tetragonal WSi2 (I4/mmm), (110) surface, 15.9 Å film by r2SCAN+SOC => vacuum work function 4.22 eV; vs experiment: WSi2 (I4/mmm): work function = 4.7 eV (300 K)
TiCoSi (P-62m), (10-10) surface, 20.6 Å film by DFT (PBEsol) => vacuum work function 3.98 eV
FeB-type TiSi (Pnma), (100) surface, 12.8 Å film by rev-vdW-DF2 => vacuum work function 3.25 eV
Hf₃C₂N (I4/mmm), (001) surface, film 6.9 angstroms in thickness by DFT (PBEsol) => vacuum work function 3.44 eV
TaN (P6₃/mmc), (101̄0) surface, film 10.1 angstroms in thickness by DFT (PBE) => vacuum work function 4.38 eV; vs experiment: TaN (phase not stated): work function = 4.3 eV (film, approximate, gate metal)
hcp Ag (P6₃/mmc), (0001) surface, film 7.1 angstroms in thickness by DFT (PBEsol) (remark: doubtful) => vacuum work function 4.64 eV; vs experiment: Ag (phase not stated): work function = 4.43 eV (approximate, surface-state dependent, photoelectric effect)
In₂GaS₄ (P3m1), atomically thin sheet, 1L by PBE+D3(BJ) (remark: doubtful) => vacuum work function 4.13 eV
VWSi₄ (Cmmm), (010) surface, film 7.8 angstroms in thickness by PBE+rVV10L => vacuum work function 4.37 eV
Ca₂ZnN₂ (I4/mmm), (100) surface, film 8.9 angstroms in thickness by PBE+D3(BJ) => vacuum work function 3.08 eV
C40 VSi₂ (P6₄22), (0001) surface, film 12.6 angstroms in thickness by DFT (PBEsol) => vacuum work function 4.19 eV; vs experiment: VSi2 (P6222): work function = 3.2 eV (298 K)
Ni2GeSi (P21/m), (010) surface, 5.1 Å film by DFT (PBEsol) => vacuum work function 4.66 eV
α-Bi2Pd (C2/m), (010) surface, 6.4 Å film by r2SCAN meta-GGA => vacuum work function 4.20 eV
CsCl-type RuSi, (110) surface, film 12.4 angstroms in thickness by RPBE => vacuum work function 4.78 eV
RuNiSi₄ (P4/mmm), (101) surface, film 12.7 angstroms in thickness by DFT (PBEsol) => vacuum work function 5.04 eV
LiZn3 (P63/mmc), (0001) surface, 8.7 Å film by DFT-LDA => vacuum work function 4.23 eV
ScInN₂ (P4/mmm), (110) surface, film 4.6 angstroms in thickness by rev-vdW-DF2 => vacuum work function 4.11 eV